Calculated properties

formula & symmetry & case & theory & ionization energy [eV] \\
\hline
α-AlLiO2 & No. 166 & (11-20) surface plane, 8.4 Å thick & HSE06@PBE & 7.14 \\
BiSbTe3 & No. 12 & free-standing 2D crystal, 2-layer & PBE+D3 & 4.80 \\